compound & theory & work of separation W_sep [J/m^2] & shortest film–substrate distance [Å] & contact potential difference [eV] \\
\hline
TbZn(110)/Ti₂N(110) interface & r²SCAN+rVV10 & 2.81 & 2.48 & 0.0566 \\